Simulation summary

Al1 N2 Y1 (space group P3m1), biaxially strained by -3% in the (0001) plane by PBEsol on HSE06 bands + spin-orbit coupling => electron mobility at 300 K (mean over directions) 316.7 cm²/(V s), electron mobility at 300 K (in the strained plane, on average) 315.2 cm²/(V s), electron mobility at 300 K (normal to the strained plane) 319.9 cm²/(V s), hole mobility at 300 K (mean over directions) 33.20 cm²/(V s), hole mobility at 300 K (in the strained plane, on average) 35.88 cm²/(V s), hole mobility at 300 K (normal to the strained plane) 27.86 cm²/(V s)